formula & space group & system & theory & remark & result & observed \\
\hline
trigonal tellurium(0001) surface & - & 15.9 Å thick film & WC & - & work function 4.50 eV & Te (A8, P3121): work function 4.76 eV (photoelectric) \\
monoclinic pentavanadium octasulfide & C2/m, No. 12 & tellurium-for-sulfur substitution (Te$_\text{S}$) (site 2 of 3), sublattice concentration 1/16 & r²SCAN & doubtful: the moment doesn't fit the electron count, so bands are partly filled on this k-mesh & net spin moment of the cell 6.535 μB; largest spin moment on one atom 1.882 μB & - \\